Si(100)-(2×1) bearing one H on each dimer atom, 3.4 per nm² of these then exchanged for F, one impact of a neutral 25 eV Ar atom, incident along the normal, on a line that passes 1.44 Å from F 1.5 Å above the top and 1.75 Å from Si at the top, slab at 0 K by r2SCAN molecular dynamics (remark: one trajectory, not a mean) -> largest depth attained by Ar along the inward normal from the uppermost host atom (negative above it) 0.81 Å, closest-approach distance r_min of the projectile to any fluorine atom 1.82 Å, closest-approach distance r_min of the projectile to any hydrogen atom 2.48 Å, closest-approach distance r_min of the projectile to any silicon atom 1.83 Å, maximum Si recoil energy in the slab 2.32 eV, maximum H recoil energy in the slab 0.24 eV
two-dimensional WSe₂ monolayer, one impact of a neutral 15 eV Ar atom, incident along the normal, aimed at a point 0.1 Å from the highest W atom, on a line that passes 1.84 Å from Se at the top and 1.87 Å from Se at the top, slab at 0 K by r2SCAN molecular dynamics (remark: one trajectory, not a mean) -> largest depth attained by Ar along the inward normal from the uppermost host atom (negative above it) -0.74 Å, closest-approach distance r_min of the projectile to any selenium atom 2.15 Å, closest-approach distance r_min of the projectile to any tungsten atom 2.43 Å, maximum Se recoil energy in the slab 1.62 eV, maximum W recoil energy in the slab 1.55 eV
restructured form of amorphous SiO₂ with F, one impact of a neutral 35 eV Ar atom, incident along the normal, aimed at a point 0.1 Å from the highest Si atom, on a line that passes 0.89 Å from F 0.8 Å above the top and 0.10 Å from Si 0.4 Å below the top, slab at 0 K by r2SCAN molecular dynamics (remark: one trajectory, not a mean; a learned potential made the glass) -> largest depth attained by Ar along the inward normal from the uppermost host atom (negative above it) -0.81 Å, closest-approach distance r_min of the projectile to any fluorine atom 1.59 Å, closest-approach distance r_min of the projectile to any oxygen atom 1.87 Å, closest-approach distance r_min of the projectile to any silicon atom 1.67 Å, maximum O recoil energy in the slab 6.69 eV, maximum Si recoil energy in the slab 3.13 eV
β-Si₃N₄(0001) with 6.0 NH₂ and 6.0 NH per nm², after adding 5.3 HCl per nm², one impact of a neutral 25 eV Ar atom, incident along the normal, on a line that passes 1.56 Å from Cl 2.5 Å above the top and 0.60 Å from H 0.7 Å above the top, slab at 0 K by r2SCAN molecular dynamics (remark: one trajectory, not a mean) -> largest depth attained by Ar along the inward normal from the uppermost host atom (negative above it) 0.56 Å, closest-approach distance r_min of the projectile to any chlorine atom 2.00 Å, closest-approach distance r_min of the projectile to any hydrogen atom 1.82 Å, closest-approach distance r_min of the projectile to any nitrogen atom 2.12 Å, closest-approach distance r_min of the projectile to any silicon atom 2.12 Å, maximum Si recoil energy in the slab 1.29 eV